First-principles data

Cd1 Pb3 S6 Sn2 (P-1, #2), neutral Sn-on-Pb antisite defect (site 1 of 2), 36-atom simulation cell, with respect to the elemental phases | HSE06 hybrid DFT (remark: doubtful: it includes the strain energy of another functional's geometry) | formation energy: 0.4 eV